According to HSE06 on r2SCAN geometries, Mg_Si at the C-core 90° Shockley partial in the basal plane of hexagonal SiC [P6<sub>3</sub>mc, no. 186] (4H polytype, Burgers vector 1/3⟨1-100⟩, line along ⟨11-20⟩, glide plane (0001), core structure: glide set, with the single-period reconstruction, one defect per 12.3 Å of line) (remark: the same calculation in r2SCAN missed its lab check in Si) has a dislocation binding energy with the Fermi level at the middle of the band gap, positive if attractive, defect charge -2 in the bulk and -1 at the dislocation core of 1.02 eV, a defect–dislocation interaction energy at defect charge q = 0, with attraction counted as positive of 2.13 eV, a defect–dislocation interaction energy at defect charge q = -1, with attraction counted as positive of 1.44 eV and a defect–dislocation interaction energy at defect charge q = -2, with attraction counted as positive of 0.98 eV.